BaMgIrGa2 (P4/mmm) was studied in r2SCAN, where its number of 5p electrons per barium atom in filled states equals 5.9, its centre of gravity of the occupied Ba 5p states with respect to the Fermi energy equals -14.24 eV, its number of 5d electrons per iridium atom in filled states equals 8.2, its centre of gravity of the occupied Ir 5d states with respect to the Fermi energy equals -3.45 eV, its number of 4s electrons per gallium atom in filled states equals 1.4 and its centre of gravity of the occupied Ga 4s states with respect to the Fermi energy equals -6.64 eV. RbCuPdSe5 (P21/m) was studied in r2SCAN, where its number of 4p electrons per rubidium atom in filled states equals 6.0, its occupied Rb 4p band centre relative to the VBM equals -10.78 eV, its number of 3d electrons per copper atom in filled states equals 9.7, its occupied Cu 3d band centre relative to the VBM equals -2.06 eV, its number of 4d electrons per palladium atom in filled states equals 9.1 and its occupied Pd 4d band centre relative to the VBM equals -2.43 eV. Sr3Fe2MoO9 (P-3m1) was studied in r²SCAN+U, where its number of 3d electrons per iron atom in filled states equals 5.7, its occupied Fe 3d band centre relative to the VBM equals -5.09 eV, its number of 4d electrons per molybdenum atom in filled states equals 3.3, its occupied Mo 4d band centre relative to the VBM equals -4.79 eV, its number of 2p electrons per oxygen atom in filled states equals 5.1 and its occupied O 2p band centre relative to the VBM equals -2.44 eV. HfIn2 (Pnma) was studied in r2SCAN, where its number of 5d electrons per hafnium atom in filled states equals 3.2, its centre of gravity of the occupied Hf 5d states with respect to the Fermi energy equals -1.86 eV, its number of 5s electrons per indium atom in filled states equals 1.0, its centre of gravity of the occupied In 5s states with respect to the Fermi energy equals -5.93 eV, its number of 5p electrons per indium atom in filled states equals 2.1 and its centre of gravity of the occupied In 5p states with respect to the Fermi energy equals -3.41 eV. C32H34N4O10 (P-1) was studied in r²SCAN+rVV10, where its number of 2p electrons per nitrogen atom in filled states equals 3.0 and its occupied N 2p band centre relative to the VBM equals -5.26 eV. Within r2SCAN, LaMg2In (P4/mmm) is found to have a number of 5p electrons per indium atom in filled states of 2.8 and a centre of gravity of the occupied In 5p states with respect to the Fermi energy of -1.48 eV. Within r2SCAN, Na3AmV2O8 (P21/c) is found to have a number of 2p electrons per oxygen atom in filled states of 4.9 and an occupied O 2p band centre relative to the VBM of -3.87 eV. double perovskite Ba2NiMoO6 was studied in r²SCAN+U, where its number of 2p electrons per oxygen atom in filled states equals 5.1 and its occupied O 2p band centre relative to the VBM equals -1.94 eV. C12H15IO6 (P21) was studied in r²SCAN+rVV10, where its number of 2p electrons per carbon atom in filled states equals 2.6, its occupied C 2p band centre relative to the VBM equals -5.37 eV, its number of 1s electrons per hydrogen atom in filled states equals 0.6, its occupied H 1s band centre relative to the VBM equals -5.95 eV, its number of 2p electrons per oxygen atom in filled states equals 4.6 and its occupied O 2p band centre relative to the VBM equals -4.52 eV. Cs2Na2ZnAs2 (R-3m) was studied in r²SCAN+rVV10, where its number of 5p electrons per cesium atom in filled states equals 5.9, its occupied Cs 5p band centre relative to the VBM equals -9.32 eV, its number of 3d electrons per zinc atom in filled states equals 9.9, its occupied Zn 3d band centre relative to the VBM equals -6.67 eV, its number of 4s electrons per arsenic atom in filled states equals 1.8 and its occupied As 4s band centre relative to the VBM equals -9.43 eV. Within r2SCAN, Ni5Pt2Cu2 (C2/m) is found to have a number of 3d electrons per nickel atom in filled states of 8.8, a centre of gravity of the occupied Ni 3d states with respect to the Fermi energy of -2.11 eV, a number of 5d electrons per platinum atom in filled states of 9.1, a centre of gravity of the occupied Pt 5d states with respect to the Fermi energy of -3.82 eV, a number of 3d electrons per copper atom in filled states of 9.7 and a centre of gravity of the occupied Cu 3d states with respect to the Fermi energy of -2.88 eV. La2Cu2Si (Cmmm) was studied in r2SCAN, where its number of 5d electrons per lanthanum atom in filled states equals 2.3, its centre of gravity of the occupied La 5d states with respect to the Fermi energy equals -2.22 eV, its number of 4f electrons per lanthanum atom in filled states equals 0.2, its centre of gravity of the occupied La 4f states with respect to the Fermi energy equals -1.43 eV, its number of 3d electrons per copper atom in filled states equals 9.7 and its centre of gravity of the occupied Cu 3d states with respect to the Fermi energy equals -3.20 eV.